At the ωB97M-V//ωB97X-D3(BJ) level, the gas-phase dissociative ionization e⁻ + CH2=C=CH2 → CH2C≡CH + H⁺ + 2 e⁻ (parent molecule: allene) shows a reaction threshold energy from thermochemistry at 0 K of 17.33 eV.

According to r2SCAN-D4//ωB97X-D3(BJ), the gas-phase DEA reaction CCl3O + e⁻ → COCl2⁻ + Cl (parent molecule: trichloromethoxy radical) (remark: not checked against measurements) has a reaction threshold energy from thermochemistry at 0 K of -1.89 eV.

At the CCSD(T)//ωB97X-D3(BJ) level, the gas-phase dissociative ionization e⁻ + GaH2(NHtBu) → GaH(NHtBu) + H⁺ + 2 e⁻ (remark: not checked against measurements) shows a reaction threshold energy from thermochemistry at 0 K of 17.09 eV.

According to ωB97M-V//ωB97X-D3(BJ), the gas-phase ion-pair formation e⁻ + PH2(SH) → PH(SH)⁺ + H⁻ + e⁻ (remark: not checked against measurements) has a reaction threshold energy from thermochemistry at 0 K of 10.48 eV.

At the ωB97M-V//ωB97X-D3(BJ) level, the gas-phase dissociative electron attachment e⁻ + InCl2(dmae) → InCl2⁻ + dmae (dmae: 2-dimethylaminoethoxo) (remark: not checked against measurements) shows a reaction threshold energy from thermochemistry at 0 K of 0.71 eV.

According to ωB97M-V//ωB97X-D3(BJ), the gas-phase dissociative ionization e⁻ + ZnEt2(thf) → ZnEt(thf)⁺ + C2H5 + 2 e⁻ (thf: tetrahydrofuran) (remark: not checked against measurements) has a reaction threshold energy from thermochemistry at 0 K of 7.78 eV.

According to B2GP-PLYP-D3(BJ)//ωB97X-D3(BJ), the gas-phase dissociative electron attachment e⁻ + RhH(CO)3 → RhH(CO)2⁻ + CO (remark: not checked against measurements) has a reaction threshold energy from thermochemistry at 0 K of 0.19 eV.

At the r2SCAN-D4//ωB97X-D3(BJ) level, the gas-phase dissociative electron attachment e⁻ + SiH3(dmae) → SiH2(dmae)⁻ + H (dmae: 2-dimethylaminoethoxo) (remark: not checked against measurements) shows a reaction threshold energy from thermochemistry at 0 K of 2.61 eV.

According to r2SCAN-D4//ωB97X-D3(BJ), the gas-phase dissociative electron attachment e⁻ + Mo(iPrCp)H2 → MoH2⁻ + iPrCp (remark: not checked against measurements) has a reaction threshold energy from thermochemistry at 0 K of 2.24 eV.

At the PBE0-D3(BJ)//ωB97X-D3(BJ) level, the gas-phase ion-pair formation e⁻ + SO2Cl → SOCl⁺ + O⁻ + e⁻ (remark: not checked against measurements) shows a reaction threshold energy from thermochemistry at 0 K of 11.91 eV.

According to ωB97M-V//ωB97X-D3(BJ), the gas-phase dissociative ionization e⁻ + AlMeEt → AlMe + C2H5⁺ + 2 e⁻ (remark: not checked against measurements) has a reaction threshold energy from thermochemistry at 0 K of 9.51 eV.

According to B2GP-PLYP-D3(BJ)//ωB97X-D3(BJ), the gas-phase dissociative electron attachment e⁻ + InMeF2 → InF2 + CH3⁻ (remark: not checked against measurements) has a reaction threshold energy from thermochemistry at 0 K of 2.72 eV.